Calculated properties

| compound | functional | Sommerfeld coefficient γ [mJ/(mol K²)] |
|---|---|---|
| fluorite-type niobium dihydride | PBEsol with the coupling to phonons | 3.00 |